Simulation summary

Within r²SCAN, Sn8PtNi7 (P-3m1, trigonal) ([1-100] axis strained uniaxially by -1.5%) is found to have an average Poisson strain of 0.515 %.